Pb2Cd2S3Se (R3m)
functional: MN12-SX
calculated E_gap: 1.65 eV